We ran r2SCAN+rVV10 on Cl7In3Zr in Cm and found that its conduction-band effective mass at 13° from the c axis is 1.5 m0, its effective mass of electrons along the crystallographic b axis is 3.6 m0 and its effective electron mass at 13° to the a* axis is 6.0 m0.
When InN7P4 in Pmn21 is calculated with r2SCAN meta-GGA, the electric field gradient V_zz at In is -2.82 ×10²¹ V/m², the (V_xx − V_yy)/V_zz at the In site is 0.83, the absolute value of eQV_zz/h at the indium nucleus is 52.6 MHz and the highest zero-field quadrupole resonance frequency of the In nuclei is 8.25 MHz.
When RbMgMoCl6 in P312 is calculated with r2SCAN+U+rVV10, the absolute value of eQV_zz/h at the magnesium nucleus is 0.459 MHz, the highest zero-field quadrupole resonance frequency of the Mg nuclei is 0.138 MHz, the electric field gradient V_zz at Mo is 0.43 ×10²¹ V/m², the (V_xx − V_yy)/V_zz at the Mo site is 0.00, the absolute value of eQV_zz/h at the molybdenum nucleus is 0.230 MHz and the highest zero-field quadrupole resonance frequency of the Mo nuclei is 0.069 MHz.
When calcium metavanadate in C2/m is calculated with r2SCAN meta-GGA, the effective mass of electrons is 3.00 m0.
When Pt2Ru in I4/mmm is calculated with r2SCAN meta-GGA, the Fermi-level DOS projected onto Ru 4d orbitals (per eV per Ru atom) is 1.79 and the Fermi-level DOS projected onto Pt 5d orbitals (per eV per Pt atom) is 0.90.
We ran r2SCAN+rVV10 on Li2Se4SrTh in P2/m and found that its average Li Bader charge is 0.91 e, its average Sr Bader charge is 1.48 e, its average Th Bader charge is 2.23 e and its average Se Bader charge is -1.38 e.
When the 119Sn nuclear gamma resonance (NGR) spectrum of CsI6SnY in P312 is calculated with r2SCAN+rVV10, the δ_IS (Sn, rel. to CaSnO3 or SnO2) is 4.03 mm/s, the nuclear quadrupole splitting of Sn is 0.06 mm/s, the electric field gradient V_zz at Sn is -0.78 ×10²¹ V/m² and the (V_xx − V_yy)/V_zz at the Sn site is 0.00.
We ran r2SCAN+rVV10 on GeHTe in P-1 and found that its average Bader volume of Ge is 20.7 Å3, its average Bader volume of H is 9.3 Å3 and its average Bader volume of Te is 40.8 Å3.
When YAg4Si2 in Cmmm is calculated with r2SCAN meta-GGA, the real permittivity ε′ at 633 nm is -4.5 and the Im(ε) at 633 nm is 10.
When CrMnO6Sc2 in P21/c is calculated with r2SCAN+U shifted to the HSE06 gap, the index of refraction at 589 nm for light polarized 20° from the c-axis is 2.11, the 589 nm refractive index along an indicatrix axis inclined at 13° to a is 2.30 and the n (E ∥ b, λ = 589 nm) is 2.32.
When Cu3Ga2Mg2 in C2/m is calculated with r2SCAN meta-GGA, the distance between nearest copper atoms is 2.48 angstrom, the Cu–Ga nearest-neighbor distance is 2.48 angstrom and the Mg–Ga nearest-neighbor distance is 2.72 angstrom.
When Ga3GeRu4 in Pmmm is calculated with r2SCAN meta-GGA (remark: metallic, and in good metals electrons carry most of the heat), the ratio of bulk to shear moduli (K/G) is 2.34, the P-wave velocity V_P is 5.80 km/s, the transverse wave speed c_T is 3.02 km/s, the mean sound velocity v_m is 3.38 km/s, the Debye temperature T_D is 423 K and the κ_ph,min is 1.2 W/(m·K).
We ran r2SCAN meta-GGA on Ca2InGa3Al4 in P-4m2 and found that its ratio of absorption cross-section to particle volume for a small sphere suspended in water at wavelengths of 400 to 700 nm is 8.6 μm²/μm³ and its ratio of absorption cross-section to particle volume for a small sphere suspended in water at wavelengths of 700 to 1350 nm is 4.7 μm²/μm³.
We ran r2SCAN meta-GGA on LiSi2Th2 in P4/mbm and found that its electronic density of states at the Fermi level N(E_F) is 0.21 per eV per atom.
When N6Ta3Y in P21/m is calculated with HSE06 hybrid DFT, the calculated direct gap E_g^dir is 1.30 eV, the bandgap calculated with spin–orbit coupling (SOC) is 1.29 eV and the calculated lowest direct energy gap with spin–orbit effects is 1.29 eV.
We ran r2SCAN+rVV10 on IrS4 in P21/c and found that its average Bader volume of Ir is 15.3 Å3 and its average Bader volume of S is 19.5 Å3.